[r²SCAN] Li4Pd3 (I4/mmm, tetragonal): calculated band gap = 0.00 eV
[r2SCAN+U] BMg2O5Ti (Pbam, orthorhombic): largest site-resolved magnetic moment = 0.69 Bohr magnetons, saturation magnetisation μ_0M_s = 0.00 T, energy gain of the FM state over the most stable alternative spin configuration = -23 meV per magnetic atom
[r2SCAN+rVV10] CeIn6Pt2Sn (I4/mmm, tetragonal): compression modulus = 86 GPa
[r²SCAN] RuBe2 (P63/mmc), (10-10) surface: surface energy per unit area = 2.70 J/m^2
[r²SCAN] C2SiV5 (I4/mcm, tetragonal), (310) face: work function φ = 4.41 eV
[r²SCAN] Ir5P2Tb2 (P4/mmm, tetragonal) (remark: 4f levels left out): calculated band gap = 0.00 eV
[HSEsol] Cd8SSb15Si8 (C2, monoclinic): calculated band gap = 0.00 eV
[r²SCAN] Mo12Si23V (P1, triclinic), (101) face: surface energy per unit area = 1.98 J/m^2